[r2SCAN+rVV10] hexafluorobutadiene adsorbed on bare GaN(10-10), molecular adsorption, coverage 1.01 nm⁻²: shortest adsorbate–surface C–Ga distance = 2.07 Å, shortest adsorbate–surface C–N distance = 1.43 Å, largest C-C bond length change upon adsorption = 0.214 Å, largest change in carbon-fluorine bond length on adsorption = 0.076 Å